compound, space group, system, theory, remark, result
TiO₂, -, "Fe hopping between interstitial positions, rutile, triply positive, unpaired electrons: 3", RPA+ on r²SCAN's orbitals, "The test that the top is a first-order saddle didn't settle; If the spin changes on the way, to 5 unpaired electrons, the barrier in r2SCAN could be as low as 0.20 eV; In HSE06 the form with 5 unpaired electrons is 0.30 eV lower, and its own barrier is 0.24 eV; this method missed its lab check", activation energy for migration along [0 0 1] 0.65 eV
SrTiO₃, I4/mcm, "Pt hopping between interstitial positions, tetragonal, doubly positive", DFT-r2SCAN, -, Em (3D) 3.53 eV
Al₂O₃, -, "Pt hopping between interstitial positions, corundum, net charge 0", RPA+ on HSE06's orbitals, "r2SCAN's barrier changed by +0.32 eV from the smaller supercell to the larger, so it may not be converged in the cell's size; r2SCAN's value in the smaller cell, where this and the later corrections are taken, differs from the larger cell's by 0.31 eV; this method missed its lab check", Em (3D) 1.25 eV
SiC, -, "Cr migration by the interstitial mechanism, 4H, charge +1, unpaired electrons: 1", DFT-r2SCAN, "If the spin changes on the way, to 3 unpaired electrons, the barrier in r2SCAN could be as low as 3.01 eV; If the spin changes on the way, to 3 unpaired electrons, the barrier in HSE06 could be as low as 3.01 eV; If the spin changes on the way, to 5 unpaired electrons, the barrier in r2SCAN in the smaller cell could be as low as 3.12 eV; this method missed its lab check", migration energy within the (0 0 1) plane 3.22 eV
ZnS, -, "Ga migration by the interstitial mechanism, zinc-blende, charge +3", RPA+ on HSE06's orbitals, this method missed its lab check, Em (3D) 2.18 eV
In₂O₃, -, "vacancy-assisted diffusion of substitutional Sn on In sites, bixbyite, doubly negative", RPA+ on r²SCAN's orbitals, this method missed its lab check, Em (3D) 2.78 eV
GaN, P63mc, "Zr migration by the interstitial mechanism, wurtzite, charge +2", DFT-HSE06, -, migration barrier within the (0 0 1) plane 1.72 eV
GeO₂, -, "vacancy-mediated Ge self-diffusion, rutile, net charge -4", DFT-r2SCAN, not checked against measurements, hopping barrier ΔEm for the shortest site-to-site jump (2.87 Å) 2.08 eV
ZrO₂, P2₁/c, "Au hopping between interstitial positions, monoclinic, triply positive", DFT-r2SCAN, -, migration barrier within the (1 0 0) plane 3.72 eV; upper-bound migration barrier for 3D percolation 3.82 eV
AlN, -, "Si hopping between interstitial positions, wurtzite, net charge 0", CCSD(T) embedded in RPA+, this method missed its lab check, migration energy within the (0 0 1) plane 0.66 eV
BaZrWO6, P-31c, "Ba migration by the vacancy mechanism, charge: 2, path: the easiest", HSE06 on a learned potential's paths, -, migration energy ΔEm 1.93 eV
SiGe, -, "Cr hopping between interstitial positions, ordered zinc-blende, singly positive, unpaired electrons: 5", RPA+ on r²SCAN's orbitals, -, Em (3D) 0.61 eV
BeO, P63mc, "Mo migration by the interstitial mechanism, wurtzite, charge +2, unpaired electrons: 2", DFT-r2SCAN, -, migration barrier within the (0 0 1) plane 1.62 eV; upper-bound migration barrier for 3D percolation 2.00 eV
MgO, Fm-3m, "K migration by the interstitial mechanism, rock-salt, charge +1", DFT-HSE06, "The lowest form's or the saddle's largest moves, in the smaller cell and then in HSE06, add up to over 0.8 Å, so HSE06's value is less sure", Em (3D) 1.23 eV
cubic perovskite LaAlO₃, -, "La hopping between interstitial positions, ion charge: 3, path: the easiest", r²SCAN on a learned potential's paths, -, migration energy ΔEm 1.09 eV
HfSiO4, I41/amd, "F migration by the interstitial mechanism, zircon-type, charge -1", DFT-HSE06, -, migration barrier Em in the [0 0 1] direction 0.07 eV
BN, F-43m, "Pd migration by the interstitial mechanism, zinc-blende, charge +2, unpaired electrons: 2", DFT-r2SCAN, "If the spin changes on the way, to 0 unpaired electrons, the barrier in r2SCAN could be as low as 2.29 eV; In HSE06 the form with 0 unpaired electrons is 0.10 eV lower, and its own barrier is 2.36 eV", Em (3D) 2.39 eV
AlAs, F4̄3m, "vacancy-assisted diffusion of substitutional Ga on Al sites, zinc-blende, triply negative", DFT-r2SCAN, -, Em (3D) 1.91 eV; highest solute-jump saddle-point energy Esp 1.91 eV
Ba₃ZnSb₂O₉, P6₃/mmc, "vacancy-mediated Zn self-diffusion, ion charge: 2, path: the easiest", r²SCAN on a learned potential's paths, -, migration energy ΔEm 4.62 eV
BAs, -, "K migration by the interstitial mechanism, zinc-blende, charge +1", DFT-r2SCAN, this method missed its lab check, Em (3D) 1.27 eV
InGaZnO₄, P2/m, "La hopping between interstitial positions, ordered crystalline, triply positive", DFT-HSE06, In r2SCAN another form that isn't compact lies up to 0.5 eV below the one that the barrier counts from, migration barrier Em in the [0 1 0] direction 2.18 eV
Ga₂O₃, -, "K hopping between interstitial positions, β-phase, singly positive", RPA+ on r²SCAN's orbitals, this method missed its lab check, activation energy for migration along [0 1 0] 0.41 eV
HfZrO4, -, "B migration by the interstitial mechanism, ordered ferroelectric, charge +3", DFT-HSE06, this method missed its lab check, activation energy for migration along [1 0 0] 0.79 eV
HfO2, -, "Ti migration by the interstitial mechanism, monoclinic, charge +2", DFT-HSE06, "If the spin changes on the way, to 2 unpaired electrons, the barrier in r2SCAN could be as low as 2.66 eV; If the spin changes on the way, to 2 unpaired electrons, the barrier in HSE06 could be as low as 2.61 eV; this method missed its lab check", activation energy for migration along [1 0 1] 2.83 eV